Calculated properties

* Co$_9$WTa$_2$, (0001)-oriented slab, film thickness ~12 Å, {111}-oriented with respect to the parent cubic axes: DFT-LDA calculated energy band gap 0.00 eV
* In$_5$AlGa$_4$P$_4$Sb$_6$ in Cm, monoclinic: r2SCAN meta-GGA (remark: doubtful: the gap is so narrow that the bands may be inverted) electron band mass 0.05 m0